First-principles data

Cd3S2Se4Te2Zn5 (space group Cm)
functional: HSE06
cell volume per atom: 25.8 Å3/atom

Al4As3Ga2P3 (space group Cm), nitrogen substituting for phosphorus (site 3 of 3), substituted fraction x = 1/6
functional: HSE06
calculated largest eigenvalue gap in the neighborhood of the Fermi level: 0.937 eV
calculated highest occupied to lowest unoccupied eigenvalue gap: 0.937 eV

Ga3NPSb (space group Cm), (010) surface, 7.5 Å film
functional: PBEsol
calculated min. direct gap: 1.295 eV

HfS3 (space group P21/m), indium substituting for sulfur (site 1 of 3), 4.17% In substitution
functional: r2SCAN
remark: doubtful
net magnetic moment of the simulation cell (spin only): 0.332 Bohr magnetons
maximum local spin moment: 0.032 Bohr magnetons

As3CdIn7P4Sb (space group P1), long dopant–dopant distance
functional: MACE-MPA-0 (machine-learned potential)
remark: doubtful: the cells may differ in a second way, such as a distortion that only some of them made, so their differences needn't come from the stated change
pair binding energy (negative = bound): 0.292 eV

Co3Ru2 (space group P3m1), nickel substituting for ruthenium (site 4 of 4), 25% Ni substitution
functional: v2-sregTM
near-Fermi-level density of states (DOS, window half-width ≈ 0.4 eV): 1.137 states/eV per atom
spin polarization near the Fermi level: -19.56 %
net magnetic moment of the simulation cell (spin only): 8.889 Bohr magnetons
maximum local spin moment: 1.758 Bohr magnetons

SrLaAg10 (space group Pmmm)
functional: r2SCAN
near-Fermi-level density of states (DOS, window half-width ≈ 0.4 eV): 0.478 states/eV per atom

IrMg4RhSn2 (space group P-6m2), neutral missing tin atom (next to 3 Rh), 32-atom supercell
functional: r2SCAN
near-Fermi-level density of states (DOS, window half-width ≈ 0.4 eV): 0.418 states/eV per atom

C4Cr2NbTa (space group R-3m)
functional: SevenNet-0 (machine-learned potential)
lowest zone-center optical phonon frequency (negative if imaginary): 61.26 1/cm

AuGeLaZn2 (space group I4mm), platinum substituting for gold, substituted fraction x = 1/5
functional: r2SCAN
near-Fermi-level density of states (DOS, window half-width ≈ 0.4 eV): 0.365 states/eV per atom

beta-P2Zn, boron substituting for zinc (site 1 of 2), substituted fraction x = 1/8
functional: r2SCAN+D3(BJ)-ATM
remark: doubtful: the k-mesh, or the interpolation on it, may be too coarse
net magnetic moment of the simulation cell (spin only): 0.242 Bohr magnetons
maximum local spin moment: 0.045 Bohr magnetons

Ir8Ru3 (space group C2/m)
functional: HISS
calculated band gap: 0.00 eV

AlTi5Zn4 (space group P4/mmm), (110) face, 7.9 Å slab
functional: HISS
near-Fermi-level density of states (DOS, window half-width ≈ 0.2 eV): 0.314 states/eV per atom
spin polarization near the Fermi level: -16.83 %
maximum local spin moment: 1.579 Bohr magnetons

Cl5Cs2Tl (space group I4mm), (100) face, 19.3 Å slab
functional: HSE06
calculated min. direct gap: 3.572 eV

Cu3Ni4Zn (space group I4/mmm)
functional: PET-OMat-S (machine-learned potential)
E_f: -0.02 eV per atom

TeZr2 (space group C2/m), (100) face, 22.8 Å slab
functional: r2SCAN
γ_surf: 0.86 J m-2

AsCuO4Tl2 (space group P21), neutral missing thallium atom (4-fold site), 32-atom supercell
functional: PBEsol
average nearest-neighbor outward relaxation at the defect site: 0.118 angstrom
maximum atomic displacement in the host lattice: 0.218 angstrom

AlCu8 (space group I4/mmm), (110) face, 10.8 Å slab
functional: HSE06
calculated band gap: 0.00 eV

CuMn4GaSe8 (space group I-4m2), neutral N interstitial, 28-atom cell, from the pure elements
functional: HSE06
remark: doubtful: it includes the strain energy of another functional's geometry
formation enthalpy: 3.53 eV

BaIn2Mg2Sr2 (space group R-3m), (11-20) face, 7.8 Å slab
functional: PBEsol
work function: 3.03 eV

CuNbRu2Ta2, (110)-oriented film, approximately 8 Å thick, with Co on the outermost Ru sites
functional: r2SCAN
work function: 4.10 eV

MoSe2Te4W2 (space group P3m1), neutral antisite tellurium on the selenium sublattice (site 1 of 2), 36-atom cell, μi = μi(pure element)
functional: PET-OMAD-S (machine-learned potential)
remark: doubtful: it includes the strain energy of another functional's geometry
formation enthalpy: 0.60 eV

PbSSeSn (space group Cm)
functional: HSE06
calculated min. direct gap: 1.334 eV

Hf3P (space group Cmcm)
functional: PET-MAD-S 1.6 (machine-learned potential)
cell volume per atom: 19.1 Å3/atom

NbOZr3 (space group Pm-3m), carbon substituting for oxygen, substituted fraction x = 1/8
functional: PBEsol+DMFT
maximum long-time d-shell magnetic moment in the paramagnetic phase: 0.144 Bohr magnetons
highest instantaneous on-site magnetic moment of the d electrons: 1.788 Bohr magnetons

AsNaRb2 (space group P63/mmc)
functional: OFR2
remark: doubtful: the gap is so narrow that the bands may be inverted
me*: 0.11 m_0

ErK3O8V2 (space group P-3m1)
functional: r2SCAN
maximum local spin moment: 2.957 Bohr magnetons

stannite CdCu2GeTe4, silicon substituting for tellurium, substituted fraction x = 1/16
functional: HSE06
remark: doubtful: it includes the strain energy of another functional's geometry
ΔE_sub: 2.74 eV

pyrochlore-type In2O7Si2, cobalt substituting for indium, substituted fraction x = 1/8
functional: HSE06
remark: doubtful
calculated largest eigenvalue gap in the neighborhood of the Fermi level: 1.672 eV

Al3As5BIn (space group R3m), (11-20) face, 5.9 Å slab
functional: PBEsol
ionization potential: 4.69 eV

In3Ru, (100)-oriented film, approximately 10 Å thick, with Tl on the outermost In sites
functional: r2SCAN
near-Fermi-level density of states (DOS, window half-width ≈ 0.2 eV): 0.457 states/eV per atom
spin polarization near the Fermi level: 17.45 %
maximum local spin moment: 1.195 Bohr magnetons

BaN2Zr (space group I-42d), carbon substituting for nitrogen, 6.25% C substitution
functional: PBEsol
net magnetic moment of the simulation cell (spin only): 0.991 Bohr magnetons
maximum local spin moment: 0.380 Bohr magnetons